Computed values

## MgAs2 in I4122, point defect O_As
DD-RSH-CAM results
transition level above valence band (+1/0): 0.56 eV
transition level below conduction band (+1/0): 1.03 eV
transition level above valence band (0/-1): 0.75 eV
transition level below conduction band (0/-1): 0.84 eV

## Zn2As2O7 in C2/c, point defect V_As, Wyck. 8f, x/a = 0.1, y/b = 0.0, z/c = 0.31
r2SCAN with HSE06 band edges results
transition level above valence band (+3/+2): 0.54 eV
transition level below conduction band (+3/+2): 3.66 eV
transition level above valence band (+2/+1): 1.48 eV
transition level below conduction band (+2/+1): 2.72 eV
transition level above valence band (+1/-1): 1.75 eV
transition level below conduction band (+1/-1): 2.44 eV

## C6H4CsNO3 in P21/c, Cs vacancy
r2SCAN+rVV10 with HSE06 band edges results
remark: further charges may be stable
transition level above valence band (0/-1): 1.36 eV
transition level below conduction band (0/-1): 2.42 eV

## Ga2SiSe in I-42d, point defect V_Ga
r2SCAN with HSE06 band edges results
transition level above valence band (+1/-1): 0.37 eV
transition level below conduction band (+1/-1): 1.39 eV
transition level above valence band (-1/-2): 1.44 eV
transition level below conduction band (-1/-2): 0.31 eV
transition level above valence band (-2/-3): 1.64 eV
transition level below conduction band (-2/-3): 0.12 eV